AlN, Pt replacing Al, charge -3, Pt relaxed off the site, no free-carrier scattering, 1e20 defects/cm³, averaged over directions by r2SCAN + T-matrix and Boltzmann transport (remark: this method missed its lab check on dopants that give free carriers; the defect's scattering is probably a little low) => lattice thermal conductivity at room temperature with defect scattering from force-constant changes only 127 W/m-K
wurtzite GaN (P63mc), interstitial H, charge +1, no free-carrier scattering, averaged over directions by PBEsol (partly with r2SCAN force constants) + T-matrix and Boltzmann transport (remark: the same calculation in r2SCAN missed its lab check on dopants that give free carriers; the defect's scattering is probably a little low; rough, as an atom is too loosely held to be harmonic) => lattice contribution to the thermal conductivity at room temperature with 1 × 10¹⁷ defects per cm³ 223 W/m-K, κ_lat(300 K) at a defect concentration of 1×10¹⁸ cm⁻³ 212 W/m-K, κph (T = 300 K, n_def = 1 × 10¹⁹ cm⁻³) 171 W/m-K, 300 K lattice thermal conductivity at a defect density of 1E20 cm-3 90.2 W/m-K, phononic thermal conductivity at room temperature with 1 × 10²¹ defects per cubic centimetre 34.6 W/m-K
AlSb, interstitial H atom, charge -1, no free-carrier scattering, 1e20 defects/cm³ by r2SCAN + T-matrix and Boltzmann transport (remark: this method missed its lab check on dopants that give free carriers; the defect's scattering is probably a little low) => lattice thermal conductivity at room temperature with a boundary scattering length of 20 nm 4.36 W/m-K, lattice thermal conductivity at room temperature with a boundary scattering length of 100 nm 8.92 W/m-K, lattice thermal conductivity at room temperature with a boundary scattering length of 1000 nm 16.8 W/m-K
4H-SiC (P6_3mc), Sb replacing Si, 4H polytype, hexagonal (h) Si site, charge +1, no free-carrier scattering, 1e20 defects/cm³, averaged over directions by HSE06 (partly with r2SCAN force constants) + T-matrix and Boltzmann transport (remark: the same calculation in r2SCAN missed its lab check on dopants that give free carriers; from a small supercell, whose images affect the defect strongly) => κL (300 K, defect mass perturbation only) 175 W/m-K
monoclinic HfO2 (P21/c), Fe on Hf's site, charge -1, 5 unpaired electrons, no free-carrier scattering, averaged over directions by PBEsol (partly with r2SCAN force constants) + T-matrix and Boltzmann transport (remark: the same calculation in r2SCAN missed its lab check on dopants that give free carriers; the defect's scattering is probably a little low; leaves out scattering by the defect's spin or reorientation; the host's anharmonic force constants fit less well than usual) => lattice contribution to the thermal conductivity at room temperature with 1 × 10¹⁷ defects per cm³ 13.1 W/m-K, κ_lat(300 K) at a defect concentration of 1×10¹⁸ cm⁻³ 13.1 W/m-K, κph (T = 300 K, n_def = 1 × 10¹⁹ cm⁻³) 13.0 W/m-K, 300 K lattice thermal conductivity at a defect density of 1E20 cm-3 11.7 W/m-K, phononic thermal conductivity at room temperature with 1 × 10²¹ defects per cubic centimetre 7.13 W/m-K
cubic BAs (F-43m), P on B's site, neutral, 1e20 defects/cm³ by r2SCAN + T-matrix and Boltzmann transport (remark: this method missed its lab check; rough, as its electronic state depends on the k-points) => lattice thermal conductivity at room temperature with a boundary scattering length of 20 nm 17.0 W/m-K, lattice thermal conductivity at room temperature with a boundary scattering length of 100 nm 38.7 W/m-K, lattice thermal conductivity at room temperature with a boundary scattering length of 1000 nm 60.6 W/m-K
MgO (Fm-3m), Na on Mg's site, charge -1, no free-carrier scattering by PBEsol (partly with r2SCAN force constants) + T-matrix and Boltzmann transport (remark: the same calculation in r2SCAN missed its lab check on dopants that give free carriers; the defect's scattering is probably a little low) => lattice contribution to the thermal conductivity at room temperature with 1 × 10¹⁷ defects per cm³ 54.2 W/m-K, κ_lat(300 K) at a defect concentration of 1×10¹⁸ cm⁻³ 54.2 W/m-K, κph (T = 300 K, n_def = 1 × 10¹⁹ cm⁻³) 53.8 W/m-K, 300 K lattice thermal conductivity at a defect density of 1E20 cm-3 50.4 W/m-K, phononic thermal conductivity at room temperature with 1 × 10²¹ defects per cubic centimetre 36.0 W/m-K
alpha-Al2O3 (R-3c), In on Al's site, charge -2, In relaxed off the site, no free-carrier scattering, averaged over directions by PBEsol (partly with r2SCAN force constants) + T-matrix and Boltzmann transport (remark: the same calculation in r2SCAN missed its lab check on dopants that give free carriers; the defect's scattering is probably a little low; may not be converged in the phonon mesh) => lattice contribution to the thermal conductivity at room temperature with 1 × 10¹⁷ defects per cm³ 36.4 W/m-K, κ_lat(300 K) at a defect concentration of 1×10¹⁸ cm⁻³ 36.1 W/m-K, κph (T = 300 K, n_def = 1 × 10¹⁹ cm⁻³) 33.6 W/m-K, 300 K lattice thermal conductivity at a defect density of 1E20 cm-3 23.6 W/m-K, phononic thermal conductivity at room temperature with 1 × 10²¹ defects per cubic centimetre 10.3 W/m-K